{"formula": "amorphous SiO2 with 4.1 OH/nm²", "case": "band of the Hf-O stretch of OH bonded to Hf (the higher in wavenumber of 2 such; one mode per cell) at the reacting site after the step O-H* + O-Hf(OH)3* → (O)2Hf(OH)2* + H2O (earlier: HfCl4 binds at O-H and loses Cl as HCl, then H2O replaces the grafted group's Cl with OH, releasing HCl (three times)), 1.5 nm² supercell", "xc": "rev-vdW-DF2", "remark": "not checked against measurements; one small patch, and a learned potential made the glass; the product may have lower forms", "infrared intensity per cell for polarization perpendicular to the surface [km/mol]": 160}
{"formula": "amorphous InGaZnO4 with 6.9 OH per nm²", "case": "band of the bend of OH bonded to Ga and In (the highest in wavenumber of 3 such; one mode per cell) at the reacting site before the step O-H* + O-SiH2(NEt2)* → (O)2SiH2* + HNEt2 (earlier: SiH2(NEt2)2 binds at O-H and loses NEt2 as HNEt2), 1.2 nm² cell", "xc": "rev-vdW-DF2", "remark": "not checked against measurements; one small patch, and a learned potential made the glass", "infrared intensity per cell for polarization perpendicular to the surface [km/mol]": 11}